First-principles data

[r2SCAN+rVV10] Pb2SnS3, (100) film, ~8 Å slab cut parallel to {110} of the cubic parent structure, with Hg occupying the outermost Pb sites: ionization potential = 5.16 eV
[TM] Zr2Pt2GaAl in P-6m2, neutral Al-site vacancy, supercell size: 36 atoms: near-Fermi-level density of states (DOS, window half-width ≈ 0.4 eV) = 0.677 states/eV per atom
[DFT-r2SCAN] Ru2Ni3Cu2 in R-3m, Au dopant on a Ni site (next to 12 Ni), dopant: Au, 16.7%: near-Fermi-level density of states (DOS, window half-width ≈ 0.4 eV) = 0.992 states/eV per atom, spin polarization near the Fermi level = -36.08 %, maximum spin magnetic moment on a single atom = 0.838 μB
[AM05] Co3Cu in R-3m, (11-20) surface, slab thickness = 4.9 Å: E_vac − E_F = 4.10 eV
[DFT-HSE06] Sc4RuIr3 in I4/mmm, Nb substituting for Sc, 1 in 16 (remark: doubtful): energy of substitution = 0.62 eV
[DFT-PBEsol] RbScTe2 in R-3m, (11-20) surface, 8.5 Å film: γ_surf = 0.37 J m⁻²
[optPBE-vdW] Zr5Al2Sb in Fmmm, Pb dopant on a Sb site, 1-in-4 replacement: near-Fermi-level density of states (DOS, window half-width ≈ 0.4 eV) = 1.171 states/eV per atom
[DFT-r2SCAN] CaIr2SiGe in P4/nmm, (100) surface, slab thickness = 4.1 Å: E_vac − E_F = 4.08 eV
[DFT-r2SCAN] UCuGa in P6_3/mmc, (11-20) surface, slab thickness = 4.6 Å: magnetic moment per atom = 1.12 Bohr magnetons per atom
[mBEEF] Ti2Sn3S10 in P-3m1, neutral antisite S on the Sn sublattice (site 2 of 2), supercell size: 45 atoms: theoretical max. energy gap near E_F = 0.704 eV, theoretical electronic gap between occupied and empty levels = 0.704 eV
[r2SCAN+SOC] La2GaTe in Cmcm, Cd dopant on a Ga site, 1-in-8 replacement (remark: doubtful: it includes the strain energy of another functional's geometry): energy of substitution = 0.85 eV
[LDA (VWN)] pentaniobium trisilicide in P6_3/mcm: near-Fermi-level density of states (DOS, window half-width ≈ 0.4 eV) = 0.724 states/eV per atom
[DFT-PBEsol] In2GaAs2Sb in P-3m1, (10-10) surface, 6.8 Å film: mean nearest-neighbour distance = 2.666 Å, geometric slab thickness excluding atomic radii = 7.379 Å, minimum interatomic distance = 2.515 Å
[DFT-r2SCAN] ScInO3 in R-3, Cl dopant on an O site, dopant: Cl, 16.7%: lattice constant a = 5.662 Å, cell parameter along the c axis = 17.29 Å, average distance from the impurity site to the 4 nearest atoms = 2.868 Å, lattice volume change on a per-atom basis = 19.86 %
[r2SCAN+rVV10] CaLaNi4Ge2 in P-6m2, (11-20) surface, slab thickness = 4.1 Å: theoretical band gap = 0.00 eV
[DFT-r2SCAN] Ge2Si2C in Cm, neutral C-site vacancy (site 1 of 2), vs. pure elements, 50 atoms/cell: defect formation enthalpy ΔH_f = 0.77 eV
[DFT-HSE06] YScHf2P4 in P2/m, neutral Sc vacancy, 32-atom cell: near-Fermi-level density of states (DOS, window half-width ≈ 0.4 eV) = 0.224 states/eV per atom
[r2SCAN+rVV10] GaAlS2Se in Cm (remark: doubtful): electron effective mass m* = 0.26 m₀
[DFT-HSE06] Nb14WRh in Cmmm, neutral Nb-site vacancy (site 4 of 6), supercell size: 32 atoms: near-Fermi-level density of states (DOS, window half-width ≈ 0.4 eV) = 0.938 states/eV per atom
[HLE17] Ba2CdPoO6 in Fm-3m, N dopant on an O site, 1-in-24 replacement (remark: doubtful: the moment doesn't fit the electron count, so bands are partly filled on this k-mesh): theoretical electronic gap between occupied and empty levels = 0.000 eV
[DFT-HSE06] Mo3Cu4Al4 in Cm, Au dopant on a Cu site (site 4 of 4), 1-in-12 replacement: near-Fermi-level density of states (DOS, window half-width ≈ 0.4 eV) = 0.317 states/eV per atom
[HISS] Zr16Zn15Cu in Fm-3m: near-Fermi-level density of states (DOS, window half-width ≈ 0.4 eV) = 0.341 states/eV per atom
[DFT-r2SCAN] PdSe2 in Pbca, Ir substituting for Pd, 1 in 8: theoretical electronic gap between occupied and empty levels = 0.000 eV
[TM] MoWO3 in R3c: near-Fermi-level density of states (DOS, window half-width ≈ 0.4 eV) = 0.142 states/eV per atom
[PBEsol+U] α-lead(IV) oxide, Zn dopant on a Pb site, 1-in-8 replacement: total spin moment m_s of the cell = 2.031 μB, maximum spin magnetic moment on a single atom = 0.434 μB
[MACE-MPA-0 (machine-learned potential)] Ti4Al in Imma, (100) surface, 4.4 Å film: γ_surf = 1.64 J m⁻²
[DFT-PBEsol] Mg2Nb2O7 in C2/m, (110) surface, slab thickness = 15.5 Å: γ_surf = 0.77 J m⁻²
[mBEEF] TaMoO4 in I4_1md, (100) surface, slab thickness = 3.4 Å: E_vac − E_F = 5.59 eV
[TPSS] sodium tetrahydroborate in P4_2/nmc, (110) surface, slab thickness = 9.0 Å: ionization potential = 7.28 eV
[OFR2] Ti3SnC in P4/mbm, (100) surface, slab thickness = 11.8 Å: near-Fermi-level density of states (DOS, window half-width ≈ 0.2 eV) = 1.011 states/eV per atom
[DFT-HSE06] Ti3Sn2N5 in C2/m, (100) surface, slab thickness = 5.0 Å (remark: doubtful: it includes the strain energy of another functional's geometry): γ_surf = -0.09 J m⁻²
[DFT-HSE06] WTiSiGe3 in C2, (100) surface, 8.4 Å film: E_vac − E_F = 4.58 eV